Simulation summary

Calculations on an iron–indium defect pair (Fe_Ga–In_Ga) in gallium(III) nitride (charge +1, spin 2, about Cs symmetry, nucleus: Ga with 4 N at 1.94 to 1.98 Å, 3.17 Å from the atom with the most spin, mean of 2 alike) with HSE06 yield a quadrupole coupling eQVzz/h of ⁶⁹Ga of 11.1 MHz, a field-gradient asymmetry η of 0.25, a net spin on the atom (in its Voronoi cell) of 0.009 electrons, a net s spin on the atom (in its PAW sphere) of 0.003 electrons, a net p spin on the atom (in its PAW sphere) of 0.005 electrons and a net d spin on the atom (in its PAW sphere) of 0.001 electrons.